First-principles data

1. Σ9 (114)[1-10] symmetric tilt grain boundary in bcc Nb: r2SCAN + Landauer transport (remark: this method missed its lab check; a lower structure may exist) specific resistance 0.684 fΩ m², average probability of electron reflection 56.7 %, Landauer–Büttiker conductance per unit area 0.8298 ×10¹⁵ S/m²
2. (114)[1-10] symmetric tilt grain boundary in θ-CuAl2: r2SCAN + Landauer transport (remark: this method missed its lab check on pure metals' clean boundaries; may include another fault beside the boundary) specific resistance 1.05 fΩ m², average probability of electron reflection 52.7 %, Landauer–Büttiker conductance per unit area 0.5037 ×10¹⁵ S/m²
3. body-centred cubic Mo(001) / O / body-centred cubic Mo(001) stack with O at 3.4 × 10¹⁴ cm⁻², bottom-to-top order, close-packed directions parallel: r2SCAN + Landauer transport (remark: this method missed its lab check on sharp joins of pure metals; an idealized interface; it has moments that may be an artifact) specific resistance 0.346 fΩ m², average probability of electron reflection 30.1 %, Landauer–Büttiker conductance per unit area 0.8694 ×10¹⁵ S/m²
4. Σ19 (116)[1-10] symmetric tilt grain boundary in fcc Rh: r2SCAN + Landauer transport (remark: this method missed its lab check; may depend on the cell's size; may include another fault beside the boundary) specific resistance 0.453 fΩ m², average probability of electron reflection 51.8 %, Landauer–Büttiker conductance per unit area 1.144 ×10¹⁵ S/m²
5. (33-65)[1-100] symmetrical tilt boundary in hexagonal close-packed ruthenium: PBEsol + Landauer transport (remark: the same calculation in r2SCAN missed its lab check) specific resistance 0.549 fΩ m², average probability of electron reflection 47.4 %, Landauer–Büttiker conductance per unit area 0.8635 ×10¹⁵ S/m²
6. the Σ43 (761)[-111] symmetric tilt grain boundary in fcc Cu: LAK + Landauer transport (remark: the same calculation in r2SCAN missed its lab check) specific resistance 0.0796 fΩ m², average probability of electron reflection 8.49 %, Landauer–Büttiker conductance per unit area 1.067 ×10¹⁵ S/m²
7. the asymmetric 51.7° grain boundary (6 -8 5)/(2 0 -1) (Σ25) in fluorite CoSi2: r2SCAN + Landauer transport (remark: this method missed its lab check on pure metals' clean boundaries; may depend on the cell's size) specific resistance 2.08 fΩ m², mean probability of electron backscattering into the (6 -8 5) grain for incidence from that grain 63.3 %, mean probability of electron backscattering into the (2 0 -1) grain for incidence from that grain 62.2 %, Landauer–Büttiker conductance per unit area 0.3018 ×10¹⁵ S/m²
8. (20-21)[1-210] symmetrical tilt boundary in hexagonal close-packed rhenium: PBEsol + SOC + Landauer transport (remark: the same calculation in r2SCAN missed its lab check) specific resistance 1.10 fΩ m², average probability of electron reflection 51.3 %, Landauer–Büttiker conductance per unit area 0.4678 ×10¹⁵ S/m²
9. Al-on-Ni substitutional defect at a CsCl-type NiAl asymmetric grain boundary (Σ27, 35.4°, (1 -4 1)/(-11 -4 5)), antisite coverage 3.83 atoms/nm², most stable arrangement identified: LAK + Landauer transport (remark: the same calculation in r2SCAN missed its lab check on pure metals' clean boundaries) specific resistance 0.985 fΩ m², mean probability of electron backscattering into the (1 -4 1) grain for incidence from that grain 49.4 %, mean probability of electron backscattering into the (-11 -4 5) grain for incidence from that grain 50.7 %, Landauer–Büttiker conductance per unit area 0.5074 ×10¹⁵ S/m²
10. Σ97 (940)[001] symmetric tilt grain boundary in fcc Al: r2SCAN + Landauer transport (remark: this method missed its lab check) specific resistance 0.415 fΩ m², average probability of electron reflection 37.0 %, Landauer–Büttiker conductance per unit area 0.8924 ×10¹⁵ S/m²
11. WSi2(110)/O/WSi2(110) contact (C11b leads, 15.5 O atoms/nm²), bottom-to-top order, close-packed directions parallel: PBEsol + Landauer transport (remark: the same calculation in r2SCAN missed its lab check on sharp joins of pure metals; an idealized interface; sensitive to the cell, as the crystal has few channels; a lower structure may exist) specific resistance 68.1 fΩ m², average probability of electron reflection 90.4 %, Landauer–Büttiker conductance per unit area 0.01326 ×10¹⁵ S/m²
12. fcc Ir(111)/Si/fcc Ir(111) junction with 3.5 Si atoms per nm², from bottom to top, no twist between close-packed directions, aligned leads: PBEsol + SOC + Landauer transport (remark: the same calculation in r2SCAN missed its lab check on sharp joins of pure metals; an idealized interface) specific resistance 0.337 fΩ m², average probability of electron reflection 37.9 %, Landauer–Büttiker conductance per unit area 1.125 ×10¹⁵ S/m²